Simulation summary

| Crystal | System | Functional | Remark | Total energy change from the clean film per replacement of 3 O by 2 N, with NH3 uptake and H2O release (exothermic if negative) [eV] | IE shift vs. bare film (from bulk E_v, avg. of both faces) [eV] |
|---|---|---|---|---|---|
| t-HfO2 (101) slab in vacuum (P42/nmc, 5 cation layers) | indexed on a 3.6 × 3.6 × 5.2 Å cell, with 1 × (3 O replaced by 2 N) on each face per 45 Å² cell | r2SCAN+rVV10 | not checked against measurements; the bare film is only metastable; it may have no barrier to the lower form; only metastable | 5.294 | -0.50 |